Computed values

crystal & space group & method & remark & crystal density [g/cm³] & measured \\
\hline
CuNi2Mn3(PO4)6 & P1 & r2SCAN+U & - & 3.68 & - \\
ZrTiIn2 intermetallic & P4/mmm & r²SCAN & - & 7.40 & - \\
Ag4ZnGa & Pmm2 & r²SCAN & - & 9.43 & - \\
Ag2Zn3Ga3 & C2/m & r²SCAN & - & 7.80 & - \\
KYbW2O8 & C2/c & r²SCAN & - & 7.59 & - \\
K2PtI6 (potassium platinum iodide) & P4/mnc & r2SCAN+rVV10 & - & 5.16 & K2PtI6 (Fm-3m): density 4.96 g/cm³ (298 K) \\
MgIn19 intermetallic & P4/mmm & r²SCAN & - & 7.07 & - \\
MgCdTe2 (magnesium cadmium telluride) & P3m1 & r2SCAN+rVV10 & elastically unstable & 5.27 & - \\
YBiO4 & I41/a & r²SCAN & elastically unstable & 7.59 & - \\
Ba3AgPdO6 (barium silver palladium oxide) & R-3c & r²SCAN & - & 6.81 & - \\
Sr4Ru4O11 & P1 & r²SCAN & - & 6.37 & - \\
U2Cu2As3O & P4/nmm & r²SCAN & - & 10 & - \\
LaCrF6 (lanthanum chromium fluoride) & Fm-3m & r2SCAN+U & - & 3.32 & - \\
Cu2Se3 (copper selenide) & Fdd2 & r²SCAN & - & 5.71 & - \\
Ga5Al3 intermetallic & C2/m & r²SCAN & - & 5.29 & - \\
Ba4Sr3Mg & P4/mmm & r²SCAN & - & 3.03 & - \\